First-principles data

compound, case, functional, remark, result
the reaction Mo(Cp)* → Mo(cyclo[CCHCHCHCH])* + H* on Mo(321), -, harmonic transition-state theory on RPBE//rev-vdW-DF2, -, "log10 of the forward rate constant in s⁻¹ (200 °C) 8.9; log10 of the forward rate constant in s⁻¹ (300 °C) 9.7; log10 of the forward rate constant in s⁻¹ (400 °C) 10.3; log10 of the backward rate constant in s⁻¹ (300 °C, per site at unit coverages) 3.9"
reaction Ti(CH3CH(CH3)O)2N* → Ti(CH3CH(CH3)O)2* + N* on N/Ti-terminated TiN(100), -, harmonic transition-state theory on RPBE//rev-vdW-DF2, -, "log10 of the forward rate constant in s⁻¹ (200 °C) -16.9; log10 of the forward rate constant in s⁻¹ (300 °C) -11.7; log10 of the forward rate constant in s⁻¹ (400 °C) -8.0; log10 of the backward rate constant in s⁻¹ (300 °C, per site at unit coverages) 11.4"
dissociation of adsorbed Al(CH₃)₃ into adsorbed Al(CH₃)₂ and CH₃ on Al-terminated θ-CuAl₂(001) with 2.2 preadsorbed acetylacetonate ligands per nm², "1.83 nm² cell, acac: acetylacetonate", harmonic transition-state theory on rev-vdW-DF2, "this method missed its lab check on clean surfaces' barriers; the layer has a lower arrangement that the search missed; the layer rearranges into a higher form than its reference, and a lower one may exist; the barrier may be too low, as DFT didn't follow the whole path; getting through the layer probably has a higher barrier", "log10 of the forward rate constant in s⁻¹ (200 °C) -0.8; log10 of the forward rate constant in s⁻¹ (300 °C) 1.0; log10 of the forward rate constant in s⁻¹ (400 °C) 2.3; log10 of the reaction probability per collision from the gas (300 °C, if the layer doesn't block it) -11.5"
the reaction Rh(C2H5)(PF3)2* → Rh(PF3)2* + C2H5* on Rh(111), -, harmonic transition-state theory on RPBE//rev-vdW-DF2, -, "log10 of the forward rate constant in s⁻¹ (200 °C) 6.4; log10 of the forward rate constant in s⁻¹ (300 °C) 7.5; log10 of the forward rate constant in s⁻¹ (400 °C) 8.3; log10 of the backward rate constant in s⁻¹ (300 °C, per site at unit coverages) 5.9"
*CH₂CH → *C₂H₂ + *H over Cu(111), -, harmonic transition-state theory on r2SCAN+rVV10//rev-vdW-DF2, the same calculation in rev-vdW-DF2 missed its lab check on barriers, "log10 of the forward rate constant in s⁻¹ (200 °C) 6.4; log10 of the forward rate constant in s⁻¹ (300 °C) 7.5; log10 of the forward rate constant in s⁻¹ (400 °C) 8.2; log10 of the backward rate constant in s⁻¹ (300 °C, per site at unit coverages) 5.6"
dissociation step P2* → 2P* on the Si-terminated t-MoSi₂(112) surface, -, harmonic transition-state theory on r2SCAN+rVV10//rev-vdW-DF2, the same calculation in rev-vdW-DF2 missed its lab check on barriers; the surface itself rearranges, "log10 of the forward rate constant in s⁻¹ (200 °C) 8.0; log10 of the forward rate constant in s⁻¹ (300 °C) 8.8; log10 of the forward rate constant in s⁻¹ (400 °C) 9.4; log10 of the backward rate constant in s⁻¹ (300 °C, per site at unit coverages) 6.6"
fragmentation of adsorbed W(CH₃)₄ into W(CH₃)₃ and CH₃ adspecies on Si-terminated t-WSi₂(112), -, harmonic transition-state theory on r2SCAN+rVV10//rev-vdW-DF2, "the same calculation in rev-vdW-DF2 missed its lab check on barriers; no saddle, as the path falls straight to the products", "log10 of the forward rate constant in s⁻¹ (200 °C) 11.5; log10 of the forward rate constant in s⁻¹ (300 °C) 11.7; log10 of the forward rate constant in s⁻¹ (400 °C) 11.8; log10 of the backward rate constant in s⁻¹ (300 °C, per site at unit coverages) 0.6"
reaction cyclo[CH2CHCHCHCHCH]* → C6H6* + H* on Al-terminated RuAl(100), -, harmonic transition-state theory on rev-vdW-DF2, this method missed its lab check on barriers, "log10 of the forward rate constant in s⁻¹ (200 °C) 4.9; log10 of the forward rate constant in s⁻¹ (300 °C) 6.6; log10 of the forward rate constant in s⁻¹ (400 °C) 7.8; log10 of the backward rate constant in s⁻¹ (300 °C, per site at unit coverages) 4.5"
the reaction Ta(CH3)3Cl* → Ta(CH3)3* + Cl* on N-terminated ε-TaN(10-11), -, harmonic transition-state theory on RPBE//rev-vdW-DF2, -, "log10 of the forward rate constant in s⁻¹ (200 °C) 8.0; log10 of the forward rate constant in s⁻¹ (300 °C) 8.8; log10 of the forward rate constant in s⁻¹ (400 °C) 9.3; log10 of the backward rate constant in s⁻¹ (300 °C, per site at unit coverages) 4.3"
*CH₂NH → *CHNH + *H over Co(0001), -, harmonic transition-state theory on rev-vdW-DF2, this method missed its lab check on barriers, "log10 of the forward rate constant in s⁻¹ (200 °C) 11.6; log10 of the forward rate constant in s⁻¹ (300 °C) 11.9; log10 of the forward rate constant in s⁻¹ (400 °C) 12.1; log10 of the backward rate constant in s⁻¹ (300 °C, per site at unit coverages) 8.1; log10 of the reaction probability per collision from the gas (300 °C) 0.0"
reaction SiH3N(CH3)2* → N(CH3)2* + SiH3* on Si-terminated IrSi(011) (axes b < a < c) precovered with 3.8 PF3 per nm², 1.57 nm² cell, harmonic transition-state theory on optB88-vdW//rev-vdW-DF2, "the same calculation in rev-vdW-DF2 missed its lab check on clean surfaces' barriers; only an estimate, as no saddle converged; may be too fast, as any rise to the separated fragments isn't counted", "log10 of the forward rate constant in s⁻¹ (200 °C) -2.0; log10 of the forward rate constant in s⁻¹ (300 °C) 0.7; log10 of the forward rate constant in s⁻¹ (400 °C) 2.6; log10 of the reaction probability per collision from the gas (300 °C, if the layer doesn't block it) -11.5"
NiHCl* dissociation to NiCl* + H* on the NiAl(110) surface exposing both Al and Ni, -, harmonic transition-state theory on rev-vdW-DF2, this method missed its lab check on barriers, "log10 of the forward rate constant in s⁻¹ (200 °C) 10.4; log10 of the forward rate constant in s⁻¹ (300 °C) 10.9; log10 of the forward rate constant in s⁻¹ (400 °C) 11.3; log10 of the backward rate constant in s⁻¹ (300 °C, per site at unit coverages) 11.5"
reaction Co(cyclo[CCHCHCHCH])(Cp)* → Co(Cp)* + cyclo[CCHCHCHCH]* on Co/Si-terminated CoSi(100), -, harmonic transition-state theory on RPBE//rev-vdW-DF2, -, "log10 of the forward rate constant in s⁻¹ (200 °C) 8.5; log10 of the forward rate constant in s⁻¹ (300 °C) 9.3; log10 of the forward rate constant in s⁻¹ (400 °C) 9.9; log10 of the backward rate constant in s⁻¹ (300 °C, per site at unit coverages) 2.7"
WO(CH₃)F₃* → WOF₃* + CH₃* on W(110), -, harmonic transition-state theory on RPBE//rev-vdW-DF2, -, "log10 of the forward rate constant in s⁻¹ (200 °C) 7.5; log10 of the forward rate constant in s⁻¹ (300 °C) 8.5; log10 of the forward rate constant in s⁻¹ (400 °C) 9.3; log10 of the backward rate constant in s⁻¹ (300 °C, per site at unit coverages) -3.1"
Al(CH₃CH(CH₂)CH₃)2(ad) + CoCl₂(ad) → Al(CH₃CH(CH₂)CH₃)2Cl(ad) + CoCl(ad) on CoAl(110) (Al/Co-terminated), -, harmonic transition-state theory on r2SCAN+rVV10//rev-vdW-DF2, "the same calculation in rev-vdW-DF2 missed its lab check on barriers; the energy of spin polarization is rev-vdW-DF2's; the program warned about an electronic state; may be too high, as its change with spin is borrowed; the barrier may be too low, as DFT didn't follow the whole path; the slab's lower magnetic state isn't used", "log10 of the forward rate constant in s⁻¹ (200 °C, per site at unit coverages) 5.9; log10 of the forward rate constant in s⁻¹ (300 °C, per site at unit coverages) 7.1; log10 of the forward rate constant in s⁻¹ (400 °C, per site at unit coverages) 8.0; log10 of the backward rate constant in s⁻¹ (300 °C, per site at unit coverages) 6.6"
surface reaction NH₃* + Cl* → NH₂* + HCl* on the Al-terminated Al₃Ta(110) surface, -, harmonic transition-state theory on optB88-vdW//rev-vdW-DF2, the same calculation in rev-vdW-DF2 missed its lab check on barriers; a lower minimum lies just before the saddle, "log10 of the forward rate constant in s⁻¹ (200 °C, per site at unit coverages) -0.9; log10 of the forward rate constant in s⁻¹ (300 °C, per site at unit coverages) 1.3; log10 of the forward rate constant in s⁻¹ (400 °C, per site at unit coverages) 2.9"
the reaction CCCCHO* + O* → CCCCO* + OH* on Ru(10-11), -, harmonic transition-state theory on RPBE//rev-vdW-DF2, -, "log10 of the forward rate constant in s⁻¹ (200 °C, per site at unit coverages) -4.6; log10 of the forward rate constant in s⁻¹ (300 °C, per site at unit coverages) -1.3; log10 of the forward rate constant in s⁻¹ (400 °C, per site at unit coverages) 1.0; log10 of the backward rate constant in s⁻¹ (300 °C, per site at unit coverages) 3.3"
reaction IrF* → Ir* + F* on Ir(211) precovered with 7.3 CO per nm², 1.09 nm² cell, harmonic transition-state theory on RPBE//rev-vdW-DF2, "the layer rearranges into a higher form than its reference, and a lower one may exist; the layer has a lower arrangement that the search missed", log10 of the forward rate constant in s⁻¹ (200 °C) 2.7; log10 of the forward rate constant in s⁻¹ (300 °C) 4.4; log10 of the forward rate constant in s⁻¹ (400 °C) 5.5
BHOCH(CH₂N(CH₃)₂)(CH₃)* → BOCH(CH₂N(CH₃)₂)(CH₃)* + H* on the Ni(111) surface, -, harmonic transition-state theory on r2SCAN+rVV10//rev-vdW-DF2, the same calculation in rev-vdW-DF2 missed its lab check on barriers, "log10 of the forward rate constant in s⁻¹ (200 °C) 12.5; log10 of the forward rate constant in s⁻¹ (300 °C) 12.7; log10 of the forward rate constant in s⁻¹ (400 °C) 12.9; log10 of the backward rate constant in s⁻¹ (300 °C, per site at unit coverages) 9.6"
*AlH₂(CH₃) → *AlH₂ + *CH₃ on the Al-terminated (110) facet of Al₃Ti, -, harmonic transition-state theory on rev-vdW-DF2, this method missed its lab check on barriers, "log10 of the forward rate constant in s⁻¹ (200 °C) 7.1; log10 of the forward rate constant in s⁻¹ (300 °C) 8.1; log10 of the forward rate constant in s⁻¹ (400 °C) 8.8; log10 of the backward rate constant in s⁻¹ (300 °C, per site at unit coverages) 11.7; log10 of the reaction probability per collision from the gas (300 °C) 0.0"
*CH₃CH(CH₃)NCHCNC(CH₂)CH₃ → *CH₃CH(CH₃)NCHC + *CH₃C(CH₂)N on the Si-terminated (111) facet of NiSi₂, -, harmonic transition-state theory on RPBE//rev-vdW-DF2, -, "log10 of the forward rate constant in s⁻¹ (200 °C) 2.2; log10 of the forward rate constant in s⁻¹ (300 °C) 4.1; log10 of the forward rate constant in s⁻¹ (400 °C) 5.5; log10 of the backward rate constant in s⁻¹ (300 °C, per site at unit coverages) 2.7"
the reaction CH3CH2CH2* → CH3CHCH2* + H* on Ru/Si-terminated CsCl-type RuSi(110), -, harmonic transition-state theory on rev-vdW-DF2, this method missed its lab check on barriers, "log10 of the forward rate constant in s⁻¹ (200 °C) 6.4; log10 of the forward rate constant in s⁻¹ (300 °C) 7.6; log10 of the forward rate constant in s⁻¹ (400 °C) 8.4; log10 of the backward rate constant in s⁻¹ (300 °C, per site at unit coverages) 5.9"
the reaction Al(Me-amd)Cl* → AlCl* + Me-amd* on Al/Rh-terminated RhAl(110), "Me-amd: N,N'-dimethylacetamidinate", harmonic transition-state theory on optB88-vdW//rev-vdW-DF2, the same calculation in rev-vdW-DF2 missed its lab check on barriers, "log10 of the forward rate constant in s⁻¹ (200 °C) 7.8; log10 of the forward rate constant in s⁻¹ (300 °C) 8.5; log10 of the forward rate constant in s⁻¹ (400 °C) 8.9; log10 of the backward rate constant in s⁻¹ (300 °C, per site at unit coverages) 11.7"
the reaction SiCl3N(CH3)2* → SiCl2N(CH3)2* + Cl* on Si-terminated TiSi(210) (axes b < c < a), -, harmonic transition-state theory on RPBE//rev-vdW-DF2, "the reactant is unbound in this method, so this means little", log10 of the forward rate constant in s⁻¹ (200 °C) 4.2; log10 of the forward rate constant in s⁻¹ (300 °C) 5.4; log10 of the forward rate constant in s⁻¹ (400 °C) 6.3